Simulation summary

Compound & System & Functional & Mean net Bader charge of O [e] \\
\hline
polar orthorhombic (Pca21) Hf0.5Zr0.5O2 with Sr on 3.12% of the cation sites and compensating vacancies on 1.56% of the O sites & (001) film at -1% biaxial strain, one quasi-random Zr16Hf15SrO63 cell & r2SCAN+rVV10 & -1.35 \\
Hf0.5Zr0.5O2 (polar orthorhombic, Pca2_1) co-doped with Al on 6.25% and Gd on 6.25% of cation sites, with charge-compensating vacancies on 3.12% of the O sublattice & zero stress, one Hf14Zr14Al2Gd2O62 special quasirandom structure (SQS) & r2SCAN+rVV10 & -1.38 \\